Within LDA, rhombohedral potassium metaniobate (space group R3m) (remark: the same calculation in r2SCAN+rVV10 missed its lab check; the cell is polar, so this may be a frozen ferroelectric's response; one mode may be slightly unstable) is found to have a static dielectric constant (at 0 K) of 78.5.

Within ωB97M-V/SMD//B3LYP-D4 with 12 explicit outer waters plus a DLPNO-CCSD(T) correction found without them, the aqueous equilibrium [TeO(OH)5]⁻ + C6H6O2 ⇌ [TeO(C6H4O2)(OH)3]⁻ + 2 H2O (ligand, in any protonation state: catecholate) (remark: not checked against measurements, and ωB97M-V/SMD's mean absolute error on binding constants is 1.8 log units) is found to have a log10 of the equilibrium constant at 25 °C of 5.1.

hydroxylated monoclinic HfO2(-111), with 2.3 terminal OH, 2.3 bridging OH and 2.3 H2O per nm² was studied in HSE06//r²SCAN+rVV10 (remark: a thin slab's edges, which may be those of its other face), where its valence band maximum relative to the vacuum level equals -7.28 eV and its conduction band minimum relative to the vacuum level equals -1.39 eV.

Within ωB97X-D3(BJ), gaseous AlCl3⁺ (doublet, cation of: aluminium trichloride) is found to have a shortest Al-Cl distance (center to ligand) of 2.004 Å, a longest Al-Cl distance (center to ligand) of 2.120 Å, a smallest Cl-Al-Cl angle of 80 degrees and a largest Cl-Al-Cl angle of 140 degrees.

Trihydrido(trimethylamine)aluminium adsorbed on clean (0001) facet of Ru (1.01 nm² of surface per supercell) was studied in r²SCAN+rVV10, where its change in the cell's dipole moment on adsorption (positive if its positive end points outward) equals 1.33 e Å, its change in work function on adsorption equals -2.41 eV, its zero-point correction to the adsorption energy equals 0.04 eV and its harmonic entropy of adsorption (250 °C, 1 bar) equals -179 J/(mol K).

Within r²SCAN+rVV10, Pca2₁ Hf$_{0.5}$Zr$_{0.5}$O$_2$ with 6.25% Ce on the cation sites ((001) film, ε$_{xx}$ = ε$_{yy}$ = +1%, single SQS cell (Hf$_{15}$Zr$_{15}$Ce$_2$O$_{64}$)) is found to have a volume per cation site of 34.46 Å³, a mean polar displacement of the anions from their fluorite sites of 0.270 Å and a mean in-plane stress (positive if tensile) of 4.4 GPa.

Within LC-ωPBE-D3(BJ)/SMD//B3LYP-D4 with no outer waters, the aqueous conversion of [Hf(NO3)(OH)3(H2O)3] (capped octahedral, singlet, ligand bound by 1 O) to [Hf(NO3)(OH)3(H2O)2] (octahedral, singlet, ligand bound by 1 O) (balanced by liquid water; ligand, in any protonation state: nitrate) (remark: not checked against measurements) is found to have a standard Gibbs energy change at 25 °C of -26.4 kJ/mol.

An In atom (bonded to 5 O at 2.05 to 2.27 Å) in amorphous In-Ga oxide (In:Ga = 1:2) (defect-free, quenched sample 2) was studied in r²SCAN with semicore states (remark: such values missed their lab check, which had only other elements; a learned potential made the glass), where its quadrupole coupling C_Q of ¹¹⁵In equals -323 MHz.

Within r²SCAN + Landauer transport, nickel in place of aluminum at an asymmetric 52.2° Σ75 (3 $\bar{4}$ 0)/(2 $\bar{1}$1 10) grain boundary in NiAl with the CsCl structure (most favorable arrangement found at an antisite density of 6.5 nm⁻²) (remark: this method missed its lab check on pure metals' clean boundaries; a lower structure may exist; may depend on the cell's size; may not be converged) is found to have a specific resistance of 0.878 fΩ m², a mean electron reflection probability (incident from the (3 -4 0) grain) of 47.3 %, a mean electron reflection probability (incident from the (2 -11 10) grain) of 47.7 % and a Landauer conductance per area of 0.5410 ×10¹⁵ S/m².

Within PBE0-D3(BJ)/SMD//B3LYP-D4 with no outer waters and a literature proton hydration energy, the dissociation C$_6$H$_{13}$NO$_4$ ⇌ C$_6$H$_{12}$NO$_4$⁻ + H⁺ in water (ligand, in any protonation state: bicinate) (remark: the same calculation in ωB97M-V/SMD missed its lab check; the method's mean absolute error on like measurements is 3.8 log units) is found to have a pKa at 25 °C of 12.4.

Within RPBE//rev-vdW-DF2, an adsorption layer of SiH on the (021) facet of TiSi$_2$ (C49 phase, silicon termination, cell edges a < c < b) (slab area 1.36 × 10⁻¹⁴ cm² per cell) (remark: not checked against measurements; the surface itself rearranges) is found to have a mean formation energy per adsorbate (11.1 per nm², against SiH4(g) and H2(g)) of 0.01 eV.

Within r²SCAN+rVV10 on rev-vdW-DF2 geometries, an ordered monolayer of the thiol C4H10S (R-SH → RS* + ½ H2, R = butyl) on clean Mo(110) single-crystal surface (4.09 molecules per square nanometre, with 2 in the computational cell) (remark: not checked against measurements) is found to have a reaction energy per molecule (from the uncoated surface and the gas, negative if favourable) of -2.93 eV and a work function of the uncoated surface of 4.77 eV.